Calculated properties

Si–H bond cleavage in the silicon cluster model Si(SiH<sub>3</sub>)<sub>3</sub>-H by HF<sub>2</sub>⁻ in aqueous solution, 4 additional explicit waters, etchant concentration 1 mol/L, direct mechanism with no adduct formation, alternative to the lowest-energy path located by ωB97M-V/SMD//B3LYP-D4 (remark: this method missed its lab check) → largest free energy barrier at 25 °C measured from the reactants or any preceding minimum 88.9 kJ/mol
H<sub>2</sub>F<sub>3</sub>⁻ attack on a Si(OSiH<sub>3</sub>)<sub>2</sub>(OH)-OH cluster representing SiO<sub>2</sub> with Si–O bond rupture in aqueous medium, 3 extra explicit H2O, [etchant] = 1 M, associative pathway by ωB97M-V/C-PCM//B3LYP-D4 (remark: this method missed its lab check) → largest free energy barrier at 25 °C measured from the reactants or any preceding minimum 49.1 kJ/mol, log10 of the Eyring rate constant per bond (s⁻¹) at 25 °C and 1 M etchant 4.2
aqueous cleavage of the Si-Si bond of SiF3-SiH2CH3 (a cluster model of carbon-doped silicon) by water, associative reaction in pure water with 3 more waters included explicitly, alternative to the lowest route found by LC-ωPBE-D3(BJ)/SMD//B3LYP-D4 (remark: this method missed its lab check; a structure keeps a stray imaginary mode) → largest free energy barrier at 25 °C measured from the reactants or any preceding minimum 133.4 kJ/mol
oxidative attack of aqueous HO<sub>2</sub>⁻ on the Ga–As bond of the Ga(OH)<sub>2</sub>(H<sub>2</sub>O)–AsH<sub>2</sub> cluster model of GaAs, extra explicit H2O: 3, etchant: 1 mol/L, reaction type: multistep oxidation by LC-ωPBE-D3(BJ)/SMD//B3LYP-D4 (remark: this method missed its lab check; the metal has fewer neighbors than in many solids, so may react far more easily than its film; the metal may hold too few waters; ωB97M-V's barriers on metals are below measured ones) → largest free energy barrier at 25 °C measured from the reactants or any preceding on- or off-pathway minimum 120.7 kJ/mol, log10 of the Eyring rate constant per bond (s⁻¹) at 25 °C and 1 M etchant -8.4
aqueous cleavage of the Ge-Ge bond of Ge(GeH<sub>3</sub>)<sub>2</sub>(OH)-GeH<sub>3</sub> (a cluster model of germanium) by acid hydrolysis with H<sub>3</sub>O⁺, 3 extra explicit H2O, [etchant] = 1 M, direct route, no adduct by LC-ωPBE-D3(BJ)/SMD//B3LYP-D4 (remark: this method missed its lab check; probably too high, as the hydronium must stay beside the bond; ωB97M-V's barriers for Ge and SiGe are far above those from measured etch rates) → largest free energy barrier at 25 °C measured from the reactants or any preceding minimum 179.9 kJ/mol, log10 of the Eyring rate constant per bond (s⁻¹) at 25 °C and 1 M etchant -18.7
reaction of H<sub>3</sub>O⁺(aq) with the ZnSe model cluster Zn(OH)(H<sub>2</sub>O)<sub>2</sub>-SeH that hydrolyzes the Zn–Se bond, microsolvated by 3 additional H2O, c(etchant) = 1 mol/L, bond hydrolysis by ωB97M-V/SMD//B3LYP-D4 (remark: this method missed its lab check; the metal has fewer neighbors than in many solids, so may react far more easily than its film; the metal may hold too few waters; ωB97M-V's barriers on metals are below measured ones) → largest free energy barrier at 25 °C measured from the reactants or any preceding minimum 46.3 kJ/mol, log10 of the Eyring rate constant per bond (s⁻¹) at 25 °C and 1 M etchant 4.7
splitting of SiH(OH)<sub>2</sub>-H at the Si-H bond by F⁻ under aqueous conditions, 3 extra explicit H2O, [etchant] = 1 M, associative pathway by r2SCAN-D4/SMD//B3LYP-D4 (remark: this method missed its lab check) → largest free energy barrier at 25 °C measured from the reactants or any preceding minimum 57.1 kJ/mol, log10 of the Eyring rate constant per bond (s⁻¹) at 25 °C and 1 M etchant 2.8
the aqueous cleavage of the In-N bond of InCl2(H2O)-NHIn(OH)2(H2O) (a cluster model of InN) by H3PO4, 3 further explicit waters, etchant at 1 mol/L, a path on which the metal first binds the new group by ωB97M-V/C-PCM//B3LYP-D4 (remark: this method missed its lab check; the metal has fewer neighbors than in many solids, so may react far more easily than its film; the metal may hold too few waters; ωB97M-V's barriers on metals are below measured ones; forms with a further bridge, which can be much lower, were left out) → largest free energy barrier at 25 °C measured from the reactants or any preceding minimum 67.2 kJ/mol, log10 of the Eyring rate constant per bond (s⁻¹) at 25 °C and 1 M etchant 1.0
the aqueous cleavage of the Si-O bond of Si(OSiH3)2(CH3)-OSiH3 (a cluster model of a low-k organosilicate) by water (helped by acetic acid), 3 further explicit waters, etchant at 1 mol/L, an alternative to the lowest path found, associative path by ωB97M-V/SMD//B3LYP-D4 (remark: this method missed its lab check) → largest free energy barrier at 25 °C measured from the reactants or any preceding minimum 103.6 kJ/mol
the aqueous cleavage of the Ga-N bond of GaCl2(H2O)-NHGa(OH)2(H2O) (a cluster model of GaN) by HF2⁻, 3 further explicit waters, etchant at 1 mol/L, a path on which the metal first binds the new group by r2SCAN-D4/SMD//B3LYP-D4 (remark: this method missed its lab check; the metal has fewer neighbors than in many solids, so may react far more easily than its film; the metal may hold too few waters; ωB97M-V's barriers on metals are below measured ones; forms with a further bridge, which can be much lower, were left out) → largest free energy barrier at 25 °C measured from the reactants or any preceding minimum 55.9 kJ/mol, log10 of the Eyring rate constant per bond (s⁻¹) at 25 °C and 1 M etchant 3.0
aqueous cleavage of the Si-Si bond of SiF3-SiH2PH2 (a cluster model of phosphorus-doped silicon) by water, neat H₂O, associative path, 3 added explicit H₂O by ωB97M-V/C-PCM//B3LYP-D4 (remark: this method missed its lab check) → largest free energy barrier at 25 °C measured from the reactants or any preceding minimum 101.6 kJ/mol, common logarithm of the transition-state theory (TST) rate per bond per second in pure water at 25 °C -5.0
the aqueous cleavage of the Si-Ge bond of Si(GeH3)(OH)2-GeH3 (a cluster model of SiGe) by water, no further explicit waters, etchant at 1 mol/L, direct path with no adduct by PBE0-D3(BJ)/SMD//B3LYP-D4 (remark: this method missed its lab check; ωB97M-V's barriers for Ge and SiGe are far above those from measured etch rates) → largest free energy barrier at 25 °C measured from the reactants or any preceding minimum 128.1 kJ/mol, common logarithm of the transition-state theory (TST) rate per bond per second in pure water at 25 °C -9.7
OH⁻-mediated Si–N bond breaking in the SiF<sub>3</sub>-NHSiH<sub>3</sub> cluster model of silicon nitride in water, etchant at 1 mol/L, no additional explicit waters, associative path by ωB97M-V/SMD//B3LYP-D4 (remark: this method missed its lab check; with so few waters the barrier may be far off; ωB97M-V's Si-N barriers are far below those from measured etch rates) → largest free energy barrier at 25 °C measured from the reactants or any preceding minimum 117.7 kJ/mol, log10 of the Eyring rate constant per bond (s⁻¹) at 25 °C and 1 M etchant -7.8
the aqueous cleavage of the Nb-N bond of NbO(OH)2-NHNbO(OH)2 (a cluster model of the oxidised surface of a nitride of Nb) by HCl, 3 further explicit waters, etchant at 1 mol/L, its parts already together, a path on which the metal first binds the new group by r2SCAN-D4/SMD//B3LYP-D4 (remark: this method missed its lab check; the metal has fewer neighbors than in many solids, so may react far more easily than its film; the metal may hold too few waters; ωB97M-V's barriers on metals are below measured ones; forms with a further bridge, which can be much lower, were left out) → largest free energy barrier at 25 °C measured from the reactants or any preceding minimum 33.0 kJ/mol, base-10 logarithm of the per-bond Eyring rate in s⁻¹ at 25 °C and a pre-associated etchant concentration of 1 mol L⁻¹ 7.0
the aqueous cleavage of the Mo-O bond of MoO2(OH)-OMoO2OH (a cluster model of MoO3) by Cl⁻, 3 further explicit waters, etchant at 1 mol/L, a path on which the metal first binds the new group by ωB97M-V/C-PCM//B3LYP-D4 (remark: this method missed its lab check; the vibrations don't confirm a saddle; the metal has fewer neighbors than in many solids, so may react far more easily than its film; the metal may hold too few waters; ωB97M-V's barriers on metals are below measured ones; forms with a further bridge, which can be much lower, were left out) → largest free energy barrier at 25 °C measured from the reactants or any preceding minimum 55.3 kJ/mol, log10 of the Eyring rate constant per bond (s⁻¹) at 25 °C and 1 M etchant 3.1
aqueous cleavage of the Si-Si bond of Si(OH)3-SiH2PH2 (a cluster model of phosphorus-doped silicon) by HF, 3 extra explicit H2O, [etchant] = 1 M, associative pathway by LC-ωPBE-D3(BJ)/SMD//B3LYP-D4 (remark: this method missed its lab check) → largest free energy barrier at 25 °C measured from the reactants or any preceding minimum 90.2 kJ/mol, log10 of the Eyring rate constant per bond (s⁻¹) at 25 °C and 1 M etchant -3.0
aqueous cleavage of the Zn-O bond of Zn(OH)(H2O)2-OZn(OH)(H2O)2 (a cluster model of an oxide of In, Ga, Zn or Sn, such as IGZO or ITO) by Cl⁻, extra explicit waters: 3, etchant: 1 M, path: new group binds to the metal first by r2SCAN-D4/SMD//B3LYP-D4 (remark: this method missed its lab check; the metal has fewer neighbors than in many solids, so may react far more easily than its film; the metal may hold too few waters; ωB97M-V's barriers on metals are below measured ones; forms with a further bridge, which can be much lower, were left out) → largest free energy barrier at 25 °C measured from the reactants or any preceding minimum 42.5 kJ/mol, log10 of the Eyring rate constant per bond (s⁻¹) at 25 °C and 1 M etchant 5.4
Ge-Ge bond oxidation of Ge(OH)<sub>3</sub>-GeH<sub>3</sub> (germanium cluster model) by H<sub>2</sub>O<sub>2</sub> with HCl in aqueous solution, 3 additional explicit water molecules, 1 M preassociated etchant, stepwise oxidation by ωB97M-V/C-PCM//B3LYP-D4 (remark: this method missed its lab check; a lower path may exist; ωB97M-V's barriers for Ge and SiGe are far above those from measured etch rates) → largest free energy barrier at 25 °C measured from the reactants or any preceding minimum 102.5 kJ/mol, base-10 logarithm of the per-bond Eyring rate in s⁻¹ at 25 °C and a pre-associated etchant concentration of 1 mol L⁻¹ -5.2
H<sub>2</sub>F<sub>3</sub>⁻-mediated Si–N bond breaking in the SiF<sub>3</sub>-NHSiH<sub>3</sub> cluster model of silicon nitride in water, microsolvated by 3 additional waters, etchant at 1 mol L⁻¹, second alternative to the lowest-energy path found, associative mechanism by ωB97M-V/C-PCM//B3LYP-D4 (remark: this method missed its lab check; rough, as a constrained structure stands in for a saddle; ωB97M-V's Si-N barriers are far below those from measured etch rates) → largest free energy barrier at 25 °C measured from the reactants or any preceding minimum 36.9 kJ/mol
the aqueous cleavage of the Si-O bond of Si(OH)F2-OSiH3 (a cluster model of SiO2) by water, no further explicit waters, etchant at 1 mol/L, an alternative to the lowest path found, associative path by ωB97M-V/C-PCM//B3LYP-D4 (remark: this method missed its lab check; the vibrations don't confirm a saddle) → largest free energy barrier at 25 °C measured from the reactants or any preceding minimum 120.5 kJ/mol
GeH(SiH<sub>3</sub>)<sub>2</sub>-H + H<sub>2</sub>SO<sub>5</sub> reaction (aqueous Ge-H oxidation, cluster model of SiGe), 3 extra explicit H2O, preassociated etchant at 1 mol/L, concerted oxidation by ωB97M-V/SMD//B3LYP-D4 (remark: this method missed its lab check; B3LYP-D4 and ωB97M-V disagree, so the saddle may be misplaced; probably too high, as this functional overestimates saddles with a long O-O bond; ωB97M-V's barriers for Ge and SiGe are far above those from measured etch rates) → largest free energy barrier at 25 °C measured from the reactants or any preceding minimum 129.6 kJ/mol, base-10 logarithm of the per-bond Eyring rate in s⁻¹ at 25 °C and a pre-associated etchant concentration of 1 mol L⁻¹ -9.9
aqueous cleavage of the Si-C bond of Si(OH)2-CH2 in the ring Si(OH)2CH2(SiH2CH2)2 (a cluster model of SiC or SiCO) by HF2⁻, 3 extra explicit H2O, [etchant] = 1 M, associative pathway by LC-ωPBE-D3(BJ)/SMD//B3LYP-D4 (remark: this method missed its lab check) → largest free energy barrier at 25 °C measured from the reactants or any preceding minimum 173.8 kJ/mol, log10 of the Eyring rate constant per bond (s⁻¹) at 25 °C and 1 M etchant -17.7
the aqueous cleavage of the Si-Ge bond of SiH3-GeH3 (a cluster model of SiGe) by F⁻ with NH4⁺, 3 further explicit waters, etchant at 1 mol/L, its parts already together, associative path by DLPNO-CCSD(T)/CBS//B3LYP-D4 plus ωB97M-V/SMD solvation (remark: this method missed its lab check; ωB97M-V's barriers for Ge and SiGe are far above those from measured etch rates) → largest free energy barrier at 25 °C measured from the reactants or any preceding minimum 84.1 kJ/mol, base-10 logarithm of the per-bond Eyring rate in s⁻¹ at 25 °C and a pre-associated etchant concentration of 1 mol L⁻¹ -1.9
the aqueous cleavage of the Si-F bond of Si(SiH3)3-F (a cluster model of silicon after a halogen's etch) by water, 6 further explicit waters, in pure water, an alternative to the lowest path found, associative path by PBE0-D3(BJ)/SMD//B3LYP-D4 (remark: this method missed its lab check; rough, as a constrained structure stands in for a saddle) → largest free energy barrier at 25 °C measured from the reactants or any preceding minimum 56.9 kJ/mol
Si–O bond cleavage by aqueous H<sub>2</sub>F<sub>3</sub>⁻ in the low-k organosilicate cluster model Si(CH<sub>3</sub>)(OH)<sub>2</sub>-OSi(OH)<sub>3</sub>, 3 extra explicit H2O, [etchant] = 1 M, associative pathway by ωB97M-V/C-PCM//B3LYP-D4 (remark: this method missed its lab check) → largest free energy barrier at 25 °C measured from the reactants or any preceding minimum 68.1 kJ/mol, log10 of the Eyring rate constant per bond (s⁻¹) at 25 °C and 1 M etchant 0.9
the aqueous cleavage of the Sc-N bond of Sc(OH)F(H2O)-NHSc(OH)2(H2O) (a cluster model of ScN) by F⁻, 3 further explicit waters, etchant at 1 mol/L, a path on which the metal first binds the new group by ωB97M-V/C-PCM//B3LYP-D4 (remark: this method missed its lab check; the metal has fewer neighbors than in many solids, so may react far more easily than its film; the metal may hold too few waters; ωB97M-V's barriers on metals are below measured ones; forms with a further bridge, which can be much lower, were left out) → largest free energy barrier at 25 °C measured from the reactants or any preceding minimum 52.0 kJ/mol, log10 of the Eyring rate constant per bond (s⁻¹) at 25 °C and 1 M etchant 3.7
aqueous oxidation of the Si-H bond of Si-H on the dimer of a nine-atom cage cut from Si(100) and capped with H (a cluster model of silicon) by ClO⁻, explicit solvation by 3 further H2O, 1 mol/L etchant, a pathway other than the lowest identified, oxidation proceeding in one step by ωB97M-V/C-PCM//B3LYP-D4 (remark: this method missed its lab check; only the oxidant's O transfer was searched, and its Cl transfer may be much faster) → largest free energy barrier at 25 °C measured from the reactants or any preceding minimum 88.2 kJ/mol
the aqueous cleavage of the In-O bond of InF2(H2O)-OIn(OH)2(H2O) (a cluster model of In2O3) by HF with H3O⁺, 3 further explicit waters, etchant at 1 mol/L, its parts already together, a path on which the metal first binds the new group by ωB97M-V/C-PCM//B3LYP-D4 (remark: this method missed its lab check; the metal has fewer neighbors than in many solids, so may react far more easily than its film; the metal may hold too few waters; ωB97M-V's barriers on metals are below measured ones; forms with a further bridge, which can be much lower, were left out) → largest free energy barrier at 25 °C measured from the reactants or any preceding minimum 41.6 kJ/mol, base-10 logarithm of the per-bond Eyring rate in s⁻¹ at 25 °C and a pre-associated etchant concentration of 1 mol L⁻¹ 5.5
OH⁻ attack on an In(OH)<sub>2</sub>(H<sub>2</sub>O)-PH<sub>2</sub> cluster representing InP with In–P bond rupture in aqueous medium, hydrolytic alternative pathway (not the lowest found), 6 added explicit waters, etchant concentration 1 M by LC-ωPBE-D3(BJ)/SMD//B3LYP-D4 (remark: this method missed its lab check; the metal has fewer neighbors than in many solids, so may react far more easily than its film; the metal may hold too few waters; ωB97M-V's barriers on metals are below measured ones) → largest free energy barrier at 25 °C measured from the reactants or any preceding minimum 96.8 kJ/mol
aqueous cleavage of the Si-O bond of Si(OH)3-OAl(OH)3⁻ (a cluster model of a silicate of Al) by HF with H3O⁺, 3 more waters included explicitly, 1 mol dm⁻³ etchant with its components already associated, proceeds associatively, not by the lowest path found by PBE0-D3(BJ)/SMD//B3LYP-D4 (remark: this method missed its lab check; the metal has fewer neighbors than in many solids, so may react far more easily than its film; the metal may hold too few waters; forms with a further bridge, which can be much lower, were left out) → largest free energy barrier at 25 °C measured from the reactants or any preceding minimum 53.6 kJ/mol
HF attack on the Hf-O bond of the cluster Hf(OH)<sub>3</sub>-OZr(OH)<sub>3</sub> representing doped or mixed HfO<sub>2</sub>, aqueous phase, 3 additional explicit waters, etchant concentration 1 mol L⁻¹, via initial coordination of the entering ligand to the metal, not the lowest route located by ωB97M-V/SMD//B3LYP-D4 (remark: this method missed its lab check; the metal has fewer neighbors than in many solids, so may react far more easily than its film; the metal may hold too few waters; ωB97M-V's barriers on metals are below measured ones; forms with a further bridge, which can be much lower, were left out) → largest free energy barrier at 25 °C measured from the reactants or any preceding minimum 54.7 kJ/mol
aqueous cleavage of the Si-H bond of Si(OSiH3)2(SiH3)-H (a cluster model of silicon's native oxide) by acid hydrolysis with H3O⁺, 3 extra explicit H2O, [etchant] = 1 M, direct route, no adduct by ωB97M-V/SMD//B3LYP-D4 (remark: this method missed its lab check; probably too high, as the hydronium must stay beside the bond) → largest free energy barrier at 25 °C measured from the reactants or any preceding minimum 122.6 kJ/mol, log10 of the Eyring rate constant per bond (s⁻¹) at 25 °C and 1 M etchant -8.7, decimal logarithm of the second-order Eyring rate coefficient per bond in dm³ mol⁻¹ s⁻¹ at 25 °C and infinite dilution -8.7